First-principles data

CaPt2Sb2 (P21/m) / DFT-r2SCAN / number of 5d electrons per platinum atom in filled states: 9.2 / mean energy of the filled platinum 5d states measured from the Fermi level: -3.70 eV / number of 5s electrons per antimony atom in filled states: 1.7 / mean energy of the filled antimony 5s states measured from the Fermi level: -9.97 eV / number of 5p electrons per antimony atom in filled states: 3.6 / mean energy of the filled antimony 5p states measured from the Fermi level: -3.97 eV
Li2SnSe3·7H2O (P-1) / r2SCAN+rVV10 / number of 1s electrons per hydrogen atom in filled states: 0.4 / occupied H 1s band center relative to the valence band maximum: -7.93 eV / number of 4p electrons per selenium atom in filled states: 4.7 / occupied Se 4p band center relative to the valence band maximum: -1.15 eV
Ba3ScZn4 (P4/mmm) / DFT-r2SCAN / number of 5p electrons per barium atom in filled states: 6.0 / mean energy of the filled barium 5p states measured from the Fermi level: -14.05 eV / number of 3d electrons per scandium atom in filled states: 2.2 / mean energy of the filled scandium 3d states measured from the Fermi level: -1.20 eV / number of 3d electrons per zinc atom in filled states: 10 / mean energy of the filled zinc 3d states measured from the Fermi level: -7.22 eV
Na4PdGeO6 (C2) / DFT-r2SCAN / number of 4d electrons per palladium atom in filled states: 8.0 / occupied Pd 4d band center relative to the valence band maximum: -3.32 eV / number of 4s electrons per germanium atom in filled states: 0.7 / occupied Ge 4s band center relative to the valence band maximum: -7.10 eV / number of 4p electrons per germanium atom in filled states: 0.9 / occupied Ge 4p band center relative to the valence band maximum: -4.20 eV
C19H31ClN2O (P1) / r2SCAN+rVV10 / number of 2p electrons per carbon atom in filled states: 2.9 / occupied C 2p band center relative to the valence band maximum: -4.34 eV / number of 1s electrons per hydrogen atom in filled states: 0.7 / occupied H 1s band center relative to the valence band maximum: -4.77 eV / number of 2p electrons per oxygen atom in filled states: 4.7 / occupied O 2p band center relative to the valence band maximum: -2.32 eV
Gd3OSF5 (Pm) / DFT-r2SCAN / number of 5d electrons per gadolinium atom in filled states: 1.2 / occupied Gd 5d band center relative to the valence band maximum: -3.78 eV / number of 4f electrons per gadolinium atom in filled states: 7.1 / occupied Gd 4f band center relative to the valence band maximum: -3.18 eV / number of 2p electrons per oxygen atom in filled states: 4.9 / occupied O 2p band center relative to the valence band maximum: -1.64 eV
Sr2AuO3 (Immm) / DFT-r2SCAN / number of 5d electrons per gold atom in filled states: 9.2 / mean energy of the filled gold 5d states measured from the Fermi level: -5.22 eV / number of 2p electrons per oxygen atom in filled states: 5.2 / mean energy of the filled oxygen 2p states measured from the Fermi level: -4.11 eV
Ni8In2P (P4/mmm) / DFT-r2SCAN / number of 3d electrons per nickel atom in filled states: 8.9 / mean energy of the filled nickel 3d states measured from the Fermi level: -1.72 eV / number of 5s electrons per indium atom in filled states: 1.3 / mean energy of the filled indium 5s states measured from the Fermi level: -6.72 eV / number of 5p electrons per indium atom in filled states: 2.5 / mean energy of the filled indium 5p states measured from the Fermi level: -3.87 eV
Ca2InSn (Fm-3m) / DFT-r2SCAN / number of 5p electrons per tin atom in filled states: 3.5 / mean energy of the filled tin 5p states measured from the Fermi level: -2.03 eV
CrSiTe3 (chromium silicon tritelluride) (R-3) / r2SCAN+rVV10 / number of 3d electrons per chromium atom in filled states: 4.8 / occupied Cr 3d band center relative to the valence band maximum: -1.99 eV / number of 3p electrons per silicon atom in filled states: 2.6 / number of 5s electrons per tellurium atom in filled states: 1.8 / occupied Te 5s band center relative to the valence band maximum: -10.98 eV / number of 5p electrons per tellurium atom in filled states: 4.3
LiMn3Cl8 (C2/m) / r2SCAN+U+rVV10 / number of 3d electrons per manganese atom in filled states: 5.1 / mean energy of the filled manganese 3d states measured from the Fermi level: -3.43 eV / number of 3p electrons per chlorine atom in filled states: 5.6 / mean energy of the filled chlorine 3p states measured from the Fermi level: -2.76 eV
Na2TiO3 (C2/c) / DFT-r2SCAN / number of 3d electrons per titanium atom in filled states: 2.0 / occupied Ti 3d band center relative to the valence band maximum: -2.32 eV / number of 2p electrons per oxygen atom in filled states: 5.0 / occupied O 2p band center relative to the valence band maximum: -1.53 eV
KPr(SO4)2 (P-1) / DFT-r2SCAN / number of 2p electrons per oxygen atom in filled states: 4.9 / occupied O 2p band center relative to the valence band maximum: -2.65 eV
Na4Cr3VSe8 (R-3m) / DFT-r2SCAN / number of 3d electrons per chromium atom in filled states: 4.7 / occupied Cr 3d band center relative to the valence band maximum: -2.15 eV / number of 3d electrons per vanadium atom in filled states: 3.6 / occupied V 3d band center relative to the valence band maximum: -1.54 eV / number of 4p electrons per selenium atom in filled states: 4.9 / occupied Se 4p band center relative to the valence band maximum: -2.66 eV
SrY2Pd3 (P4/mmm) / DFT-r2SCAN / number of 4d electrons per yttrium atom in filled states: 2.0 / mean energy of the filled yttrium 4d states measured from the Fermi level: -2.48 eV / number of 4d electrons per palladium atom in filled states: 9.4 / mean energy of the filled palladium 4d states measured from the Fermi level: -3.21 eV
Ac2BrF5 (Immm) / DFT-r2SCAN / number of 2p electrons per fluorine atom in filled states: 5.4 / occupied F 2p band center relative to the valence band maximum: -2.77 eV
Y2CuZn16 (R3m) / DFT-r2SCAN / number of 4d electrons per yttrium atom in filled states: 3.0 / mean energy of the filled yttrium 4d states measured from the Fermi level: -2.07 eV / number of 3d electrons per copper atom in filled states: 9.8 / mean energy of the filled copper 3d states measured from the Fermi level: -3.09 eV / number of 3d electrons per zinc atom in filled states: 10 / mean energy of the filled zinc 3d states measured from the Fermi level: -7.74 eV
Ca2RhSn8 (P4/mmm) / DFT-r2SCAN / number of 4d electrons per rhodium atom in filled states: 8.5 / mean energy of the filled rhodium 4d states measured from the Fermi level: -2.86 eV / number of 5s electrons per tin atom in filled states: 1.6 / mean energy of the filled tin 5s states measured from the Fermi level: -7.07 eV / number of 5p electrons per tin atom in filled states: 2.7 / mean energy of the filled tin 5p states measured from the Fermi level: -3.17 eV
C3H8ClNO4 (P21/c) / r2SCAN+rVV10 / number of 2p electrons per carbon atom in filled states: 3.0 / occupied C 2p band center relative to the valence band maximum: -2.95 eV / number of 1s electrons per hydrogen atom in filled states: 0.6 / occupied H 1s band center relative to the valence band maximum: -5.28 eV / number of 2p electrons per oxygen atom in filled states: 4.7 / occupied O 2p band center relative to the valence band maximum: -2.58 eV
LaNi2Ir (R3m) / DFT-r2SCAN / number of 5d electrons per iridium atom in filled states: 8.0 / mean energy of the filled iridium 5d states measured from the Fermi level: -3.24 eV
Ti2Ga2Al (P4/m) / DFT-r2SCAN / number of 3p electrons per aluminum atom in filled states: 2.1 / mean energy of the filled aluminum 3p states measured from the Fermi level: -3.71 eV
(H3O)Al(H5O2)F5·2H2O (Pc) / r2SCAN+rVV10 / number of 3p electrons per aluminum atom in filled states: 0.5 / occupied Al 3p band center relative to the valence band maximum: -3.54 eV / number of 2p electrons per oxygen atom in filled states: 5.0 / occupied O 2p band center relative to the valence band maximum: -3.17 eV / number of 1s electrons per hydrogen atom in filled states: 0.4 / occupied H 1s band center relative to the valence band maximum: -6.21 eV
V2Zn2Ga (Cmcm) / DFT-r2SCAN / number of 4p electrons per gallium atom in filled states: 2.8 / mean energy of the filled gallium 4p states measured from the Fermi level: -3.21 eV
Tb2FeSi2 (C2/m) / DFT-r2SCAN / number of 5d electrons per terbium atom in filled states: 2.2 / mean energy of the filled terbium 5d states measured from the Fermi level: -2.34 eV / number of 3d electrons per iron atom in filled states: 6.8 / mean energy of the filled iron 3d states measured from the Fermi level: -2.48 eV / number of 3p electrons per silicon atom in filled states: 3.1 / mean energy of the filled silicon 3p states measured from the Fermi level: -2.80 eV